Q: What does r2SCAN+rVV10 give for Ir_3 on TiN(111):F, with F in all sites of the next N layer (lowest-energy structure found, surface reactions included) (remark: this method missed its lab check; it reacts with the surface, and a lower structure may well be missing; an idealized termination)?
A: The island binding energy per atom with respect to well-separated adatoms (> 0 if bound) is 0.32 eV, the formation energy per atom relative to the bulk metal is 2.44 eV and the cohesive energy per atom of the adsorbed cluster, including its bonding to the surface, vs. free atoms (positive = bound) is 5.14 eV.

Q: What does r2SCAN+rVV10 give for a 6-atom Rh cluster adsorbed on Si(111) whose top Si atoms each carry one CH3 (putative global minimum, unreacted with the surface) (remark: this method missed its lab check; may include a change of the surface itself; an atom lies within the surface; includes the cost of raising sunken adatoms to the surface; rests on an intact structure that is metastable against reacting with the surface)?
A: The island binding energy per atom with respect to well-separated adatoms (> 0 if bound) is -1.49 eV and the energy required to detach a single atom from the cluster onto the bare surface as an isolated adatom is -1.01 eV.